## a-SiO$_{2}$ with an OH site density of 4.1 sites/nm², reaction O-H* + Ru(EtCp)(NC4H4) → O-Ru(EtCp)* + pyrrole (Ru(EtCp)(NC4H4) = (ethylcyclopentadienyl)(pyrrolyl)ruthenium), cell footprint 1.45 nm², gas pressure set to 10 Pa
transition-state theory on rev-vdW-DF2//r2SCAN+rVV10 results
remark: this method missed its lab check on sticking probabilities; a lower path may exist; one patch of a glass that a learned potential made; the slab has a lower form
Arrhenius activation energy of the reaction from the adsorbed state (250 °C): 1.01 eV
log10 of the rate constant of the reaction from the adsorbed state in s⁻¹ (250 °C): 2.9
log10 of the reverse rate constant in s⁻¹ (250 °C): 9.6
log10 of the reaction probability per collision (250 °C): -5.6

## bond scission of adsorbed CH$_{3}$CH$_{2}$CH$_{3}$ that gives CH$_{3}$CH$_{2}$CH$_{2}$* and H* on molybdenum (111)
harmonic transition-state theory on r2SCAN+rVV10//rev-vdW-DF2 results
remark: the same calculation in rev-vdW-DF2 missed its lab check on barriers
log10 of the forward rate constant in s⁻¹ (200 °C): 7.6
log10 of the forward rate constant in s⁻¹ (300 °C): 8.4
log10 of the forward rate constant in s⁻¹ (400 °C): 9.0
log10 of the backward rate constant in s⁻¹ (300 °C, per site at unit coverages): 3.2
log10 of the reaction probability per collision from the gas (300 °C): -2.7

## the aqueous cleavage of the Si-Si bond of SiF2-Si on an edge of a ten-atom cage cut from silicon and capped with H, as on a (100) face (a cluster model of silicon) by HF2⁻, 3 further explicit waters, etchant at 1 mol/L, associative path
LC-ωPBE-D3(BJ)/SMD//B3LYP-D4 results
remark: this method missed its lab check; the change with temperature is unreliable; rough, as its top isn't a saddle
log10 of the Eyring rate per bond in s⁻¹ (80 °C, 1 mol/L of etchant): 0.8

## N$_{2}$H$_{4}$ on NH-precovered Ir(111) (7.8 NH/nm²), 1.03 nm² of surface per periodic cell
optB88-vdW//rev-vdW-DF2 results
remark: the same calculation in rev-vdW-DF2 missed its lab check on clean surfaces; the layer rearranges into a higher form than its reference, and a lower one may exist
adsorption energy (negative if bound): -0.75 eV
change in adsorption energy from the clean surface (positive if weaker): 0.90 eV

## tetragonal LaIrSi$_{3}$ (I4mm, #107), r2SCAN-optimized geometry
LAK results
mean Fermi velocity: 6.62 ×10⁵ m/s

## SiI$_{3}$N(C(CH$_{3}$)(NCH(CH$_{3}$)$_{2}$))(CH(CH$_{3}$)$_{2}$)* dissociation to SiI$_{3}$* + iPr-MeAMD* over the nickel-terminated (100) facet of δ-Ni$_{2}$Si (lattice constants b < a < c), iPr-amd: N,N'-diisopropylacetamidinate
RPBE//rev-vdW-DF2 results
remark: a lower, chelated state may have been missed; the path may rise further; only an estimate, as no saddle converged; further bonds break past the saddle; the reactant is unbound in this method, so this means little
activation barrier from the adsorbed reactant: 0.03 eV

## hexagonal TaN (tantalum nitride) (P-6m2, #187), Ag diffusion via vacancies, Ta-site species + V_Ta pair, chemical-potential range cut off by elemental precipitation or spontaneous vacancies, stability against other compounds not imposed
RPBE on r2SCAN geometries results
remark: the same calculation in r2SCAN missed its lab check; diffusion in real samples may be far faster
activation energy of diffusion with equilibrium vacancies (Ta-rich): 5.42 eV
activation energy of diffusion with equilibrium vacancies (N-rich): 3.53 eV

## wurtzite aluminum nitride (P6$_{3}$mc, #186), N$_\text{Al}$, charge -2, spin 1, about Cs symmetry, nucleus: N with 1 N at 1.33 Å, part of the defect and with the most spin
DD-PBE0 on HSE06 geometries results
isotropic ¹⁴N hyperfine coupling a: 25.1 MHz
axial ¹⁴N hyperfine coupling b (A∥ = a + 2b): -19.4 MHz
quadrupole coupling eQVzz/h of ¹⁴N: 0.74 MHz
net spin on the atom (in its Voronoi cell): 1.359 electrons

## aqueous conversion of [Zn(C4H4O5)(H2O)5] (octahedral, singlet, ligand bound by 1 carboxyl O, protonated at alcohol O) to [Zn(C4H4O5)(H2O)4] (octahedral, singlet, ligand bound by 2 carboxyl O, protonated at alcohol O), balanced by liquid water; ligand, in any protonation state: L-malate
r2SCAN-D4/SMD//B3LYP-D4 with no outer waters results
remark: not checked against measurements
standard Gibbs energy change at 25 °C: 14.1 kJ/mol

## Si$_{0.5}$Ge$_{0.5}$(100)-2×1 passivated with one chlorine atom per dimer atom, recoil ejection of Cl from the surface, kick 25° from the outward normal at a random open azimuth to the Cl atom, which has 1 Cl-Ge bond to the surface and is outermost, 1.22 nm² cell at 0 K
DFT-r2SCAN results
length of its Cl-Ge bond to the surface (before the kick): 2.17 Å
Bader charge of the kicked Cl (before the kick): -0.51 e

## cubic MgO (magnesium oxide) (Fm-3m, #225), fully relaxed (110)[001] shear deformation
RPBE results
remark: past the first instability in r2SCAN
true shear stress (at 31.5% shear strain): 37.5 GPa
true shear stress (at 35% shear strain): 36.8 GPa
true shear stress (at 38.5% shear strain): 31.2 GPa

## CoSi$_{2}$(100) (CaF2 structure type, Si termination) + 1 adsorbed C atom per surface unit of the calculation, surface unit cell of area 113 Å²
DFT-r2SCAN results
remark: not checked against measurements; the bare face reconstructs in this cell; includes a change of the whole surface's reconstruction
fraction of reflected electrons that keep their in-plane wavevector: 0.56
fraction of electrons reflected into another band: 0.29

## RuO$_{2}$(110)-supported Rh_6 cluster (bare support), unreacted adsorbed state
r2SCAN+rVV10 results
remark: this method missed its lab check; the slab's magnetism may be an artefact
energy of the heaped or upright form less the flat-lying form: 0.17 eV

## atomic Br adsorbed on a free monolayer of MoS2, coverage 0.72 per nm²
r2SCAN+rVV10 results
remark: not checked against measurements
adsorption energy (negative if bound): -0.72 eV
adsorption energy (against half a free Br2 molecule): 0.45 eV

## surface reaction CHCHCHCHCH* + O* ⟶ CHCHCCHCH* + OH* on the Ni(111) slab
optB88-vdW//rev-vdW-DF2 results
remark: not checked against measurements
reaction energy (each species adsorbed separately): -0.01 eV

## cleavage of the bond between Ti and the CH$_{3}$CH(CH$_{2}$)CH$_{3}$ ligand in Ti(CH$_{3}$CH(CH$_{2}$)CH$_{3}$)(CH$_{3}$)Cl$_{2}$* giving Ti(CH$_{3}$)Cl$_{2}$* and CH$_{3}$CH(CH$_{2}$)CH$_{3}$* on Al-terminated γ-TiAl(110)
r2SCAN+rVV10//rev-vdW-DF2 results
remark: the same calculation in rev-vdW-DF2 missed its lab check; the saddle has no imaginary mode on a rigid slab; the energy of spin polarization is rev-vdW-DF2's; the slab's lower magnetic state isn't used
activation barrier from the adsorbed reactant: 0.69 eV

## cubic gallium arsenide, Ru$_\text{i}$, energetically preferred configuration in each charge state
DFT-HSE06 results
relaxation volume (charge +2, Fermi level at the valence band top): 6.4 Å³
relaxation volume (charge +2, Fermi level at the conduction band bottom): 43.9 Å³
slope of the formation energy with tensile biaxial strain in the (001) plane (charge +2, Fermi level at the valence band top): -33 meV/%
slope of the formation energy with tensile strain under uniaxial stress along [110] (charge +2, Fermi level at the valence band top): -16 meV/%

## Hf(OEt)4 adsorbed on amorphous Al2O3 with 7.2 OH per nm², molecular adsorption, coverage 0.45 nm⁻²
ωB97M-V//r2SCAN+rVV10 results
remark: not checked against measurements; one small patch, and a learned potential made the glass; counts from the monomer, though the vapour can be largely dimers; the surface is metastable, as it has a lower form; a bond of the surface opens
adsorption energy (negative if bound): -2.95 eV

## gaseous Zr(OMe)4(NMe3)
PBE0-D3(BJ) results
dipole moment: 1.32 D
HOMO energy: -7.12 eV
theoretical HOMO-LUMO gap: 6.85 eV
zero-point energy: 755.3 kJ/mol
standard entropy at 298 K: 673 J/(mol K)
harmonic wavenumber of the strongest infrared band: 1193 cm-1

## surface reaction H$_{2}$O* + I* ⟶ HI* + OH* on the Cu(111) slab
harmonic transition-state theory on RPBE//rev-vdW-DF2 results
log10 of the forward rate constant in s⁻¹ (200 °C, per site at unit coverages): -5.8
log10 of the forward rate constant in s⁻¹ (300 °C, per site at unit coverages): -2.6
log10 of the forward rate constant in s⁻¹ (400 °C, per site at unit coverages): -0.4
log10 of the backward rate constant in s⁻¹ (300 °C, per site at unit coverages): 12.1

## aqueous cleavage of the Si-O bond of Si(CH3)3-OSi(OH)3 (a cluster model of a silylated oxide or low-k film) by HCl, 3 additional explicit water molecules, 1 M preassociated etchant, direct pathway without adduct formation
LC-ωPBE-D3(BJ)/SMD//B3LYP-D4 results
remark: this method missed its lab check
Gibbs energy barrier at 25 °C (largest rise from the reactants or any minimum reached first): 104.3 kJ/mol
log10 of the Eyring rate per bond in s⁻¹ (25 °C, 1 mol/L of preassociated etchant): -5.5

## a-InGaZnO (In:Ga:Zn = 1:3:2), Zn atom (bonded to 4 O at 1.90 to 1.98 Å), pristine structure from quench run 1
DFT-r2SCAN results
remark: such values missed their lab check; a learned potential made the glass
quadrupole coupling C_Q of ⁶⁷Zn: -15.5 MHz
field-gradient asymmetry η: 0.43

## a-TiO$_{2}$ with an OH site density of 4.1 sites/nm², reaction Ru(tmm)(CO)3 → Ru(tmm)(CO)2* + CO (Ru(tmm)(CO)3 = tricarbonyl(trimethylenemethane)ruthenium) at a full inhibitor layer of aniline (bound by aniline + OH* → C6H6N* + H2O; 2.7 per nm²), cell footprint 1.46 nm²
r2SCAN+rVV10 results
remark: not checked against measurements; one patch of a glass that a learned potential made
reaction energy (from the separated reactants to the adsorbed products): 0.53 eV
reaction energy (from the separated reactants to the separated products): 0.58 eV

## Ni3Sn2 (Pnma), r2SCAN structure, axes b < a < c
DFT-HSE06 results
mean Fermi velocity: 5.68 ×10⁵ m/s